First-principles data

According to r2SCAN meta-GGA, CaAgGe2 (Pnma) has a spin polarization of the current (negative for minority spin) of 0.00 %, a minimum plasma frequency over all directions of 2.03 eV, a ħω_p (largest principal component) of 4.43 eV, a ρλ product of 28.4 10⁻¹⁶ Ω m², a best-axis resistivity scaling figure of merit ρ_0 × λ of 16.8 10⁻¹⁶ Ω m² and a resistivity–mean free path product along the least favorable axis of 61.1 10⁻¹⁶ Ω m². At the r2SCAN meta-GGA level, orthorhombic K3SbS4 shows a crystallographic density D_x of 2.59 g/cm^3, an E_hull (compound itself excluded from the hull) of -42 meV per atom and a cohesive energy per atom of 3.19 eV per atom. At the r2SCAN meta-GGA level, a MnCuGa(11-20) slab (P6_3/mmc) shows an electron work function of 4.6 eV. According to r2SCAN meta-GGA, Mg2IrIn (F-43m) has a magnetization M of 0.0 μ_B/atom. At the r2SCAN meta-GGA level, Cs2SnSe3 (C2/m) shows a crystallographic density D_x of 4.17 g/cm^3, an E_hull (compound itself excluded from the hull) of -33 meV per atom and a cohesive energy per atom of 3.15 eV per atom. According to r2SCAN meta-GGA, ZnInAlTe4 (I-4) has an average volume per atom of 33 Å^3/atom. At the G0W0 from r²SCAN (with r²SCAN's spin-orbit coupling added) level, CdGa4Sb4S (R3m) shows a calculated minimum direct band gap (G0W0+SOC) of 0.53 eV and a calculated energy of the minimum direct gap above E_g in G₀W₀ with SO coupling of 0.00 eV. According to r²SCAN+U, BaDy2CoO5 (Immm) (remark: 4f moments left out) has a magnetization M of 0.0 μ_B/atom. At the r2SCAN meta-GGA level, ZrNiSi (Pnma) shows an average volume per atom of 15 Å^3/atom. At the r²SCAN+rVV10 level, a Zr2GeTe(20-21) slab (P6_3/mmc) shows an E_surf of 1.4 J/m^2. According to HSE06 hybrid DFT, RuP3 (P-1) has an enthalpy of formation of -0.7 eV per atom. At the Boltzmann equation in r²SCAN, with W's mass set to 24.3 level, Mg3WN4 (Pmn2_1) (temperature: 300, mass of: W, mass: 24.3) shows a share of κ_lat due to interband phonon tunnelling at 300 K (r2SCAN, Boltzmann equation, mass substitution on one element) of 0.73 %, a Γ_4ph/Γ_total of heat-carrying phonons at 300 K (r2SCAN, BTE, mass of one element changed) of 3.0 %, a mean free path above which phonons carry half of the heat at 300 K (Boltzmann transport equation, r²SCAN, altered mass for one element) of 136.8 nm, a κ_ph,a (300 K, r2SCAN BTE, modified mass for one atomic species) of 44.37 W/(m K), a b-axis lattice thermal conductivity at 300 K (BTE, r2SCAN) with the atomic mass of one element changed of 40.05 W/(m K) and a r²SCAN Boltzmann transport lattice thermal conductivity κ_lat along c at 300 K with an artificial mass for one element of 47.23 W/(m K).